When the nearest metal to an H on metal at an O vacancy holding one H (charge +1) in amorphous In-Ga-Zn oxide (In:Ga:Zn = 1:1:4) is calculated with HSE06 ΔSCF on r²SCAN geometries (remark: not checked against measurements; a learned potential made the glass; some sites include a lasting rearrangement of the glass), the scatter (1σ) of the core-level Ga 2p binding-energy shift (over 8 sites where that is Ga) is 0.19 eV and the scatter (1σ) of the core-level Zn 2p binding-energy shift (over 9 sites where that is Zn) is 0.30 eV. When the nearest metal to an H on metal at interstitial H (charge -1) in a-In-Ga-O (cation ratio In:Ga = 1:1) is calculated with r²SCAN ΔSCF (remark: not checked against measurements; a learned potential made the glass; some sites include a lasting rearrangement of the glass; most sites probably have a lower form), the scatter (1σ) of the core-level Ga 2p binding-energy shift (over 20 sites where that is Ga) is 0.22 eV and the scatter (1σ) of the core-level In 3d binding-energy shift (over 12 sites where that is In) is 0.34 eV.